Calculated properties

| Crystal | Space group | Method | Result |
|---|---|---|---|
| Zr4CdC3 | P63/mmc | PBEsol | density of states within about 0.4 eV of the Fermi level 0.398 states/eV per atom |
| ScAgP2Se6 | P-31c | rev-vdW-DF2 | computed band gap 1.37 eV |